Simulation summary

Formula	Space group	System	Theory	Remark	Result	experimental value
PtIrTe6	R-3	-	OFR2	-	electronic density of states near the Fermi level (within about 0.2 eV) 0.403 states/eV per atom	-
ZnAlGaSeTe3	P1	-	HSEsol	-	ΔE_mix vs. P1 ZnAl2SeTe3 and P1 ZnGa2SeTe3 0.987 meV atom⁻¹	-
Ba3SiO	Pnma	neutral copper at an interstitial site, vs. pure elements, 40 atoms/cell	r²SCAN+D3(BJ)-ATM	doubtful: a label or description may not fit the structure that was computed	defect formation enthalpy ΔHf 1.00 eV	-
PdTa5	P4/mmm	(110) surface, 4.6-Å-thick slab	HISS	-	WF 4.77 eV	-
ZnRhF6	R-3	-	DFT-HSE06	doubtful	calculated widest band gap in the vicinity of the Fermi level 2.184 eV	-
half-Heusler VRuSb	F-43m	(110) surface, 6.3 Å film	HISS	-	calculated bandgap 0.48 eV	-
Zn2Pd5Mg	I4/mmm	-	DFT-PBEsol	-	C33 184.5 GPa; C44 95.71 GPa; Poisson's ratio from the Hill-averaged bulk and shear moduli 0.331; speed of sound (longitudinal, polycrystalline) 4.877 km s⁻¹; transverse wave speed cT in a polycrystalline solid 2.450 km s⁻¹; elastic Debye temperature θD 336.8 K	-
ZrTiAg	P4/nmm	-	DFT-PBEsol	-	a-axis lattice constant 3.458 Å; c-axis length 9.275 Å; calculated density 7.396 g cm⁻³; mean nearest-neighbor separation 2.829 Å; average distance from Ag to its 14 nearest neighbors 3.089 Å	-
FeCo	P-6m2	neutral iron monovacancy, supercell size: 36 atoms, chemical potential limit: Co-rich	DFT-PBEsol	doubtful: it relaxed to a cell whose proportions differ from the given one's by over 8%	defect formation enthalpy ΔHf 1.81 eV	-
Al2CuPd6	Fmmm	-	DFT-r2SCAN	-	ΔHf -0.62 eV atom⁻¹	-
BaMgIn3	-	(100) film, about 7 Å thick, with Al for the outermost In	DFT-r2SCAN	-	WF 3.30 eV	-
ordered PdBiTe0.5Se0.5	P2_1	-	DFT (LDA)	doubtful: it includes the strain energy of another functional's geometry	ΔHf -0.35 eV atom⁻¹	-
AsSeCl	P2_1/m	sheet, 2 layers thick	MS2	-	electron affinity 4.83 eV	-
ordered YSc2.5Ga0.5N4	C222	neutral interstitial nitrogen, vs. pure elements, 32 atoms/cell	WC	doubtful: it includes the strain energy of another functional's geometry	defect formation enthalpy ΔHf 1.42 eV	-
MoIr5	C2/m	(010) surface, 3.8 Å film	HSE12+SOC	-	calculated bandgap 0.00 eV	-
FePt3Au2	C2/m	-	DFT-r2SCAN	-	ΔHf -0.08 eV atom⁻¹	-
Ni3Sn	I4/mmm	(100) surface, 5.6 Å film	r²SCAN+rVV10	-	electronic density of states near the Fermi level (within about 0.2 eV) 1.225 states/eV per atom	-
Al3CuY3Si2	P31m	-	v2-sregTM	-	electronic density of states near the Fermi level (within about 0.4 eV) 0.412 states/eV per atom	-
Pd4Te	P-42_1c	(001) surface, 5.7-Å-thick slab	DFT-HSE06	doubtful: it includes the strain energy of another functional's geometry	specific surface energy 1.20 J m-2	-
V2Nb3TaC3	P3m1	neutral carbon monovacancy (next to 3 Ta and 3 V), vs. pure elements, 36 atoms/cell	r²SCAN+rVV10+SOC	doubtful: it includes the strain energy of another functional's geometry	defect formation enthalpy ΔHf 3.32 eV	-
Hg6CdSeTe6	Imm2	-	DFT-PBEsol	-	ΔHf -0.19 eV atom⁻¹	-
Mg4RhAu2Ag	R-3m	(11-20) surface, 6.8 Å film	optPBE-vdW	doubtful: it includes the strain energy of another functional's geometry	specific surface energy 1.02 J m-2	-
Pt3Mo	Pmmm	(110) surface, 9.0-Å-thick slab	MS-B86bl	-	electronic density of states near the Fermi level (within about 0.2 eV) 0.906 states/eV per atom	-
tetragonal thallium monosulfide	I4/mcm	(101) surface, 5.1-Å-thick slab	DFT-r2SCAN	-	electron affinity 3.44 eV	-
Hf3Pd4Ge2Si2	C2/m	neutral O interstitial, 33-atom cell, from the pure elements	DFT-HSE06	doubtful: it includes the strain energy of another functional's geometry	defect formation enthalpy ΔHf -1.91 eV	-
Ba2SrReO6	C2/m	neutral O interstitial, 30-atom cell, from the pure elements	DFT-PBEsol	-	defect formation enthalpy ΔHf -1.11 eV	-
Zn6AuNi	P4/mmm	neutral oxygen at an interstitial site, 32-site supercell	DFT-r2SCAN	doubtful: the cell's symmetry or starting geometry may have kept it from a lower structure	maximum displacement of a host atom from its unrelaxed position 0.462 Å	-
CsBeCl3	C2/m	I substituting for Cl (3-fold site), 1 in 18	DFT-HSE06	-	a-axis lattice constant 11.78 Å; unit-cell parameter b 9.061 Å; c-axis length 5.820 Å; ⟨d⟩ from the doped site to its 2 NNs 2.494 Å; change in cell volume per atom 2.785 %	-
AuTi2	I4/mmm	neutral hydrogen at an interstitial site, 27-site supercell	HISS	-	electronic density of states near the Fermi level (within about 0.4 eV) 0.401 states/eV per atom	-
RuMgO4	P2/c	(001) surface, 12.6-Å-thick slab	AM05	-	WF 5.47 eV	-
CrLiS2	C2/m	neutral chromium antisite on the lithium site, 32-site supercell	DFT-r2SCAN	-	calculated widest band gap in the vicinity of the Fermi level 0.858 eV; calculated E_gap (HOMO-LUMO) 0.103 eV	-
ZnSe (zinc monoselenide)	R3m	(11-20) surface, 8.0-Å-thick slab	HSEsol	-	calculated bandgap 3.08 eV	bulk ZnSe (phase not stated): band gap = 2.83 eV (10 K)